First-principles data

| crystal | space group | theory | 400–700 nm absorption cross section per volume of a sphere in water in the small-particle limit [μm²/μm³] | 700–1350 nm absorption cross section per volume of a sphere in water in the small-particle limit [μm²/μm³] |
|---|---|---|---|---|
| AuAg3Pd2 | P-3m1, trigonal | DFT (r2SCAN) | 24 | 4.8 |